First-principles data

compound  space group  theory  result
Ni2Fe3Cr(PO4)6  R3  r2SCAN+U  shortest P–O bond length 1.50 Å; shortest Cr–O bond length 1.83 Å; shortest Fe–O bond length 1.91 Å; shortest Ni–O bond length 2.09 Å
C$_{17}$H$_{13}$N$_3$O$_2$S  P$\bar{1}$  r2SCAN+rVV10  shortest H–O bond length 1.05 Å; shortest C–H bond length 1.08 Å; shortest C–O bond length 1.22 Å; shortest C–N bond length 1.33 Å; smallest carbon–carbon separation d$_{min}$ 1.38 Å; shortest C–S bond length 1.75 Å
PbHgS2  R-3m  r2SCAN+rVV10  shortest Hg–S bond length 2.30 Å; shortest Pb–S bond length 2.95 Å
SrAg$_3$F$_6$  Cmmm  r2SCAN  shortest Ag–F bond length 2.10 Å; shortest Sr–F bond length 2.45 Å
ScNiRhGa  F$\bar{4}$3m  r2SCAN  shortest Ni–Ga bond length 2.65 Å; shortest Sc–Ni bond length 2.65 Å; shortest Sc–Rh bond length 2.65 Å
Rb$_3$Pa$_2$UAs$_6$  C2/m  r2SCAN+rVV10  shortest U–As bond length 2.83 Å; shortest Pa–As bond length 2.85 Å; shortest Rb–As bond length 3.51 Å
Li$_4$FeO$_4$  P$\bar{1}$  r2SCAN+U  shortest Fe–O bond length 1.77 Å; shortest Li–O bond length 1.93 Å
Bi$_2$Ti$_2$O$_7$  Fd$\bar{3}$m  r2SCAN  shortest Ti–O bond length 1.98 Å; shortest Bi–O bond length 2.23 Å
Ba2SrPuO6  P21/c  r2SCAN  shortest Pu–O bond length 2.05 Å; shortest Sr–O bond length 2.46 Å; shortest Ba–O bond length 2.66 Å
ThAs$_8$O$_{18}$  C2/c  r2SCAN  shortest As–O bond length 1.66 Å; shortest Th–O bond length 2.38 Å
ordered Sr$_{0.5}$Ca$_{1.5}$CuO$_3$  Cm  r2SCAN+U  shortest Cu–O bond length 1.91 Å; shortest Ca–O bond length 2.34 Å; shortest Sr–O bond length 2.40 Å
Cs2Sc2NpTe6  C2/m  r2SCAN+rVV10  shortest Sc–Te bond length 2.94 Å; shortest Np–Te bond length 3.04 Å; shortest Cs–Te bond length 3.76 Å